First-principles data

1. gaseous FeI(CO)3⁻, anion of: tricarbonyliodoiron: ωB97M-V//ωB97X-D3(BJ) (remark: a ground state's spin is unsure) GS spin multiplicity 3
2. amorphous multicomponent oxide with In, Ga and Zn cations in a mole ratio of 5:1:6, O atom (bonded to 2 In, 1 Ga and 1 Zn at 2.08 to 2.14 Å), pristine, quenched model 4: r²SCAN with semicore states (remark: such values missed their lab check; a learned potential made the glass) oxygen-17 quadrupolar coupling C_Q -2.60 MHz
3. the gas-phase dissociation SiCpMe⁺ → SiCp⁺ + CH3: ωB97M-V//ωB97X-D3(BJ) (remark: not checked against measurements) dissociation energy at 0 K 0.67 eV
4. one F atom replacing one O atom in amorphous Ga-Zn oxide (Ga:Zn atomic ratio 2:1), O site with O–Ga bonds of 1.84, 1.86 and 1.89 Å before defect formation, εF at the CBM, μ = ½E(F2) and ½E(O2): HSE06 (remark: a learned potential made the glass; not checked against measurements; one site in one model) formation energy in charge state +1 0.70 eV
5. overall reaction Mo(C6H6)(CO)3(g) + 6 O2(g) → Mo(s) + 6 CO2(g) + 3 CO(g) + 3 H2(g): r²SCAN+rVV10//rev-vdW-DF2 (remark: this method missed its lab check, putting depositions too far uphill) reaction energy from total electronic energies -20.67 eV, free energy of reaction, ΔGr, at 200 °C and a partial pressure of 1 bar for each gas -24.23 eV, free energy of reaction, ΔGr, at 300 °C and a partial pressure of 1 bar for each gas -24.86 eV, free energy of reaction, ΔGr, at 400 °C and a partial pressure of 1 bar for each gas -25.50 eV
6. clean (110) facet of W, reaction HfCl4 → HfCl3* + Cl* at a full inhibitor layer of butyltrihydroxysilane (bound by Si(nBu)(OH)3 → SiC4H11O3* + ½ H2; 5.4 per nm²), less one molecule per cell,, in-plane cell area 1.48 nm²: r²SCAN+rVV10 (remark: not checked against measurements; the inhibitors move aside, over an unknown barrier; the reference layer relaxed to a lower form; the top may be a constrained point on the way into the layer) ETS relative to the separated reactants 1.64 eV, transition-state destabilization by the inhibitor (positive if raised), inhibited minus uninhibited surface at their respective best sites 4.66 eV
7. prereaction complex for gas-phase formation of Ti(HCOO)F3 and HF from TiF4 and HCOOH by protonolysis, total electron spin 0: PW6B95-D3(BJ)//ωB97X-D3(BJ) (remark: not checked against measurements) relative enthalpy at 298 K (vs. separated reactants) -57.1 kJ mol⁻¹
8. low-density non-crystalline InGaZnO4 (mass density 4.75 g/cm³), O atom (of a hydroxyl; neighbours Ga at 1.96 Å (which has 4 O), In at 2.20 Å (6 O), In at 2.49 Å (6 O); H at 0.982 Å; 0.98 Å from the defect) at interstitial H (charge +1; as a hydroxyl; nearest metals Zn at 2.4 Å, Ga at 2.5 Å, Ga at 2.6 Å, In at 2.8 Å and In at 3.0 Å): LAK on r²SCAN geometries (remark: such values missed their lab check; a learned potential made the glass; includes a lasting rearrangement of the glass) oxygen-17 quadrupolar coupling C_Q -5.40 MHz, EFG asymmetry parameter η 0.66
9. V_O defect in amorphous In-Ga-Zn oxide, In/Ga/Zn = 3/1/1, sample-averaged, EF = CBM, ½O2 reference: HSE06 (remark: a learned potential made the glass; not checked against measurements) E_f + Em (lowest formation energy, long-range migration barrier), q = +2 3.01 eV
10. MgO (space group Fm-3m), Mn on Mg's site, neutral, 5 unpaired electrons: HSE06 (partly with r²SCAN force constants) + T-matrix and Boltzmann transport (remark: the same calculation in r2SCAN missed its lab check; leaves out scattering by the defect's spin or reorientation) lattice thermal conductivity at 300 K for a defect concentration of 1 × 10¹⁷ cm⁻³ 54.8 W/m-K, phononic thermal conductivity at 300 K with 1 × 10¹⁸ defects per cubic centimeter 54.7 W/m-K, lattice thermal conductivity κl (300 K, 1e19 defects/cm³) 53.5 W/m-K, lattice thermal conductivity κL (300 K, 1e20 defects/cm³) 46.8 W/m-K, phononic thermal conductivity at 300 K with 1 × 10²¹ defects per cubic centimetre 29.4 W/m-K
11. polar orthorhombic (Pca21) ZrO2 with Ti on 12.5% of the cation sites, cell relaxed to zero stress, single Zr28Ti4O64 SQS, lowest-energy polarization inversion path found with no imposed uniformity, 32 f.u.: PBEsol (remark: not checked against measurements) ferroelectric switching barrier 19.1 meV per formula unit
12. dissociation of gaseous Mo(C6H6)2 into Mo(C6H6) and C6H6: PBE0-D3(BJ)//ωB97X-D3(BJ) (remark: not checked against measurements) ΔE_diss(0 K) 3.47 eV